DFT results

* Ta3Nb4C3N4 (P3m1): PET-OMat-S (machine-learned potential) B_0 302 GPa
* CoIn6 (P4/mmm), neutral In-site vacancy (VIn) (site 3 of 3), 28-atom cell: DFT (r2SCAN) average nearest-neighbor outward relaxation at the defect site -0.195 Å, largest host-atom relaxation distance 1.437 Å
* BaMg2Au (Cmcm), (001) surface, 16.8 Å film: DFT (r2SCAN) surface energy per unit area 0.68 J/m2
* Mg3CuAl3Ge2 (P31m), Ni substitutional on Ge (NiGe), 1 in 6: DFT (LDA) (remark: doubtful: it includes the strain energy of another functional's geometry) substitution energy -0.24 eV
* Ca3CoIn3Sn2 (P-62m), neutral Ca vacancy, 27-atom cell: HSEsol electronic DOS in a window of about ±0.4 eV centered on the Fermi energy 0.358 states/eV per atom
* Mg2SiO4 (Fd-3m), Br substituting for O, 1 in 32: hybrid DFT (HSE06) unit-cell edge length a 8.160 Å, mean distance between the dopant and the closest atom 2.427 Å, relative variation of the volume per atom 3.759 %
* KCdCO3F (P-6c2), Cl substitutional on O (ClO), 1 in 18: DFT (r2SCAN) unit-cell edge length a 5.237 Å, c-axis lattice parameter 8.883 Å, mean distance between the dopant and the closest atom 1.916 Å, relative variation of the volume per atom 4.505 %
* ordered Cd0.25Hg0.75S0.5Te0.5 (R3m): hybrid DFT (HSE06) (remark: doubtful: it includes the strain energy of another functional's geometry) formation energy per atom -0.30 eV atom⁻¹
* Ni2AgSi(1 1 0) surface (P4/mmm), 7.7 Å film: hybrid DFT (HSE06) E_vac − E_F 4.49 eV
* TaPt2S2Se4 (Cm): DFT (LDA) electronic DOS in a window of about ±0.4 eV centered on the Fermi energy 0.382 states/eV per atom
* TiNi2Si2 (P4/nmm): DFT-PBEsol (remark: without LO-TO splitting) highest-frequency Γ mode without LO–TO splitting 480 cm-1
* SnTe3 (P4/nmm), (001) surface, 12.9 Å film: MS-PBEl E_vac − E_F 4.85 eV
* InNbO4 (P2/c), Ag substitutional on In (AgIn), 12.5% Ag: DD-RSH-CAM (remark: doubtful: the cells may differ in a second way, such as a distortion that only some of them made, so their differences needn't come from the stated change) theoretical largest energy gap near the Fermi level 3.032 eV, theoretical HOMO-LUMO energy gap ΔE_HL 3.032 eV
* CoNi2Zn(11-20) surface (R-3m), 7.5 Å film: vdW-DF2 theoretical band gap 0.00 eV
* SrZn2Al5 (Immm), (010) surface, 18.3 Å film: MS-B86bl electronic DOS in a window of about ±0.2 eV centered on the Fermi energy 0.342 states/eV per atom
* Hf5VRu4 (P4/mmm), (110) surface, 6.8 Å film: HISS theoretical band gap 0.00 eV
* TaNi9Sb2 (P4/mmm), Nb substitutional on Ta (NbTa), 1 in 4: DFT (r2SCAN) substitution energy 0.29 eV
* CoGa2Al6(10-10) surface (P-62m), 5.9 Å film: PET-OMat-S (machine-learned potential) surface energy per unit area 0.83 J/m2
* SrLaIr2Ga2 (P-3m1), Ru substitutional on Ir (RuIr), 1 in 8: DFT (r2SCAN) electronic DOS in a window of about ±0.4 eV centered on the Fermi energy 0.554 states/eV per atom
* TiSe2 (Fd-3m), (001) surface, 5.0 Å film: DFT (r2SCAN) average nearest-neighbour interatomic distance 2.420 Å, film thickness measured between the outermost atomic centers 2.929 Å, min. internuclear distance 2.419 Å
* Ba2MgS2I2 (I4/mmm): MACE-MPA-0 (machine-learned potential) B_0 34 GPa
* IrCu3(11-20) surface (R-3m), 6.5 Å film: MACE-MPA-0 (machine-learned potential) surface energy per unit area 1.81 J/m2
* β-Pu2O3(10-11) surface, 8.5 Å film: DFT (r2SCAN) (remark: doubtful) theoretical band gap 0.00 eV
* MnFe2Al (F-43m), neutral Fe-site vacancy (VFe) (next to 4 Fe and 4 Mn), 32-atom cell: hybrid DFT (HSE06) electronic DOS in a window of about ±0.4 eV centered on the Fermi energy 0.357 states/eV per atom, electron spin polarization in an energy window around E_F -9.18 %, M_tot per cell 29.12 μB, maximum site-projected spin moment 3.818 μB